m-HfO2, aluminum–tantalum complex (AlHf–TaHf), charge -1, spin 1/2, about C1 symmetry, nucleus: Ta with 7 O at 2.02 to 2.23 Å, part of the defect and with the most spin; HSE06 (remark: transition-metal guests' couplings missed their lab check; the orbital term is left out, and may be large; the isotropic part lacks core polarization; in a test radical the isotropic part was over 25% off the all-electron value); axial ¹⁸¹Ta hyperfine coupling b (A∥ = a + 2b): 77.5 MHz
HfZrO4 (space group Pc, #7), nitrogen–tantalum complex (NO–TaHf), polar orthorhombic phase, Hf and Zr in alternate (001) planes, charge -1, spin 1/2, on the O site with 2 Hf and 2 Zr at a mean 2.19 Å, about C1 symmetry, nucleus: Ta with 1 N at 2.03 Å and 6 O at 2.06 to 2.35 Å, part of the defect and with the most spin; DD-PBE0 on HSE06 geometries (remark: transition-metal guests' couplings missed their lab check; the orbital term is left out, and may be large; the isotropic part lacks core polarization); axial ¹⁸¹Ta hyperfine coupling b (A∥ = a + 2b): -59.4 MHz